r2SCAN on r2SCAN+rVV10 geometries run on HfO2(-111) (monoclinic, fluorinated, F coverage 18.3 nm⁻²), O atom (bonded to C and Si, and to Hf of the surface) of intact adsorbed SiMe3(OMe), coverage 0.76 per nm² (remark: the surface is metastable, as it has a lower form; a bond of the surface opens) finished: ground-state QTAIM charge of O = -1.32 e, net Bader charge of the core-ionized oxygen atom, core-hole charge included = -0.78 e, adsorbate Bader electron gain in the core-hole state (overstates charge transfer) = 0.17
r2SCAN on r2SCAN+rVV10 geometries run on pristine monoclinic ZrO2(-111), surface O atom (bonded to 3 Zr, and to O of the adsorbate; 0.6 Å below the adsorbate-free surface's top heavy atom) beside adsorbed atomic O, coverage 0.75 per nm² (remark: less sure, as electrons probably drifted into a level that the hole pulls down) finished: net Bader charge of the core-ionized oxygen atom, core-hole charge included = -0.46 e
r2SCAN on r2SCAN+rVV10 geometries run on hydroxylated β-Ga2O3(010) surface with 5.8 terminal and 5.8 bridging OH groups per nm², O atom (in CH3O3S; bonded to S; accepting an H bond from O; one of 2 alike) of the adsorbed product of the step OH* + MeSO3H → O3SMe* + H2O, coverage 0.73 per nm² (remark: the product may have lower forms) finished: ground-state QTAIM charge of O = -1.35 e, net Bader charge of the core-ionized oxygen atom, core-hole charge included = -0.75 e, adsorbate Bader electron gain in the core-hole state (overstates charge transfer) = 0.12, max–min spread in initial-state O 1s chemical shifts among like atoms = 0.15 eV
r2SCAN run on hexagonal lanthanum(III) oxide (P-3m1), Sr_La-Si_La complex, charge -2 finished: O Bader charge (one atom, 4.7 Å from the defect center) = -1.44 e, La Bader charge (one atom, 4.8 Å from the defect center) = 2.06 e, O Bader charge (one atom, 4.8 Å from the defect center) = -1.40 e, La Bader charge (one atom, 4.9 Å from the defect center) = 2.08 e
r2SCAN on r2SCAN+rVV10 geometries run on hydroxylated α-Al2O3 (0001) facet with bridge-bonded OH at a surface concentration of 15.3/nm², surface O atom (bonded to 2 Al, and to Zr of the adsorbate; 0.1 Å above the adsorbate-free surface's top heavy atom; one of 2 alike) beside the adsorbed product of the step O-H* + O-Zr(C5H5)(NMe2)2* → (O)2Zr(C5H5)(NMe2)* + HNMe2 (earlier: ZrCp(NMe2)3 binds at O-H and loses NMe2 as HNMe2), coverage 0.73 per nm² (remark: the product may have lower forms) finished: ground-state QTAIM charge of O = -1.44 e, net Bader charge of the core-ionized oxygen atom, core-hole charge included = -0.86 e, max–min spread in initial-state O 1s chemical shifts among like atoms = 0.26 eV